PtGa2 contact on ZnTe(110)
functional: r²SCAN
interface energy: 0.82 J/m²

TiSi2 on Ge(111)
functional: r²SCAN
interface energy: 1.51 J/m²

Ru on Si(110)
functional: r²SCAN
interface energy: -0.03 J/m²

YSi contact on Si(100), with segregated Sn
functional: r²SCAN
interface energy: 0.85 J/m²

NiSi2 on H-terminated diamond(001)
functional: r²SCAN
interface energy: 1.13 J/m²

Rh2Si on AlP(110)
functional: r²SCAN
interface energy: 0.69 J/m²

Ru2Si on Si(110), with segregated Sr
functional: r²SCAN
interface energy: -0.36 J/m²

TiN on 4H-SiC(0001)
functional: r²SCAN
interface energy: 1.04 J/m²

NiSi on AlP(110)
functional: r²SCAN
interface energy: 1.41 J/m²

AuIn2 contact on AlGaN2(10-10)
functional: r²SCAN
interface energy: 1.70 J/m²

NbB contact on GaN(10-10)
functional: r²SCAN
interface energy: 1.93 J/m²

ScPd3 on AlGaN2(000-1)
functional: r²SCAN
interface energy: 1.25 J/m²

ZrOs2 contact on AlGaSb2(001)
functional: r²SCAN
interface energy: 0.81 J/m²

Zr5Si3 contact on InAs(100)
functional: r²SCAN
interface energy: -0.14 J/m²

CuS2 on 6H-SiC(000-1)
functional: r²SCAN
interface energy: 0.69 J/m²

ZrSi contact on O-terminated diamond(100)
functional: r²SCAN
interface energy: -3.87 J/m²

Zn contact on ZnSe(110)
functional: r²SCAN
interface energy: 0.82 J/m²

Ta2C contact on 4H-SiC(000-1)
functional: r²SCAN
interface energy: 1.34 J/m²

TiNi2Ga contact on N-terminated diamond(100)
functional: r²SCAN
interface energy: 2.44 J/m²

BaSi on Si(111), with segregated P
functional: r²SCAN
interface energy: 0.12 J/m²

HfSi2 contact on Si(111), with segregated In
functional: r²SCAN
interface energy: 1.28 J/m²

Ca2N contact on 6H-SiC(0001)
functional: r²SCAN
interface energy: 1.56 J/m²

PtGa2 contact on 6H-SiC(000-1)
functional: r²SCAN
interface energy: 1.63 J/m²

CuGa2 contact on SiGe(100)
functional: r²SCAN
interface energy: 0.77 J/m²

Be contact on Ga2AsSb(110)
functional: r²SCAN
interface energy: 1.60 J/m²

LaRh2 contact on diamond(110)
functional: r²SCAN
interface energy: 4.27 J/m²

V3B2 contact on SiGe(100)
functional: r²SCAN
interface energy: 1.50 J/m²

AuGa contact on 3C-SiC(100)
functional: r²SCAN
interface energy: 1.43 J/m²

Sc3Si5 contact on ZnO(000-1)
functional: r²SCAN
interface energy: -4.00 J/m²

YPt3 contact on InGaAs2(110)
functional: r²SCAN
interface energy: 0.21 J/m²

ZrB2 on β-Ga2O3(001)
functional: r²SCAN
interface energy: 0.97 J/m²

Nb5Si3 on Si(001)
functional: r²SCAN
interface energy: 1.57 J/m²